DFT results

A silver–hydrogen defect pair (Ag(Si)–Hᵢ) in c-Si (charge -1, spin 1/2, about Cs symmetry, nucleus: Si with 4 Si at 2.35 to 2.36 Å, 3.8 Å from the atom with the most spin, mean of 2 alike, the higher in axial coupling's size of 2 such) was studied in r2SCAN on HSE06 geometries (remark: not fully relaxed; the isotropic part lacks core polarization), where its isotropic ²⁹Si hyperfine coupling a equals -13.2 MHz and its axial ²⁹Si hyperfine coupling b (A∥ = a + 2b) equals -2.20 MHz.
Cu on Si's site in 4H-SiC (space group P63mc) (4H polytype, charge -2, spin 1/2, on the hexagonal site of Si, about Cs symmetry, nucleus: Si with 4 C at 1.85 to 1.91 Å, 3.05 Å from the atom with the most spin, mean of 2 alike) was studied in DD-PBE0 on HSE06 geometries (remark: rough, as it's sensitive to the k-mesh; the isotropic part lacks core polarization), where its isotropic ²⁹Si hyperfine coupling a equals 10.2 MHz and its axial ²⁹Si hyperfine coupling b (A∥ = a + 2b) equals -1.21 MHz.
Within r2SCAN on HSE06 geometries, Ti on Si's site next to a vacancy of N in beta-Si3N4 (space group P63/m) (charge -3, spin 1, on the N site with 3 Si at a mean 1.74 Å, about Cs symmetry, nucleus: Si with 4 N at 1.66 to 1.76 Å, 3.3 Å from the atom with the most spin) (remark: the ground state is unsure; the isotropic part lacks core polarization) is found to have an isotropic ²⁹Si hyperfine coupling a of -13.7 MHz and an axial ²⁹Si hyperfine coupling b (A∥ = a + 2b) of -0.87 MHz.
Within HSE06, an oxygen–oxygen defect pair (Oᵢ–Oᵢ) in alpha-quartz SiO₂ (space group P3₂21) (charge -1, spin 1/2, about C1 symmetry, nucleus: Si with 5 O at 1.63 to 1.97 Å, 2.72 Å from the atom with the most spin) (remark: the isotropic part lacks core polarization) is found to have an isotropic ²⁹Si hyperfine coupling a of 6.27 MHz and an axial ²⁹Si hyperfine coupling b (A∥ = a + 2b) of -0.87 MHz.
A silicon–oxygen defect pair (Si(Ga)–Oᵢ) in β-Ga₂O₃ (space group C2/m) (charge 0, spin 1/2, on the Ga site with 4 O at a mean 1.84 Å, about C1 symmetry, nucleus: Si with 5 O at 1.69 to 1.76 Å, part of the defect, 1.7 Å from the atom with the most spin) was studied in HSE06 (remark: this charge is never the stable one; the isotropic part lacks core polarization), where its isotropic ²⁹Si hyperfine coupling a equals 36.9 MHz and its axial ²⁹Si hyperfine coupling b (A∥ = a + 2b) equals -1.41 MHz.